First-principles data

VPd6In (P4/mmm, no. 123) (at a pressure of 5 GPa) was studied in TM, where its theoretical band-gap energy equals 0.00 eV.